Formula & Space group & System & Theory & Density of states within about 0.4 eV of the Fermi level [states/eV per atom] \\
\hline
Sc$_5$Ge$_3$ & Fmmm, #69 & neutral Sc monovacancy (11-fold site), calculated in a cell of 32 atoms & DFT (PBEsol) & 1.006 \\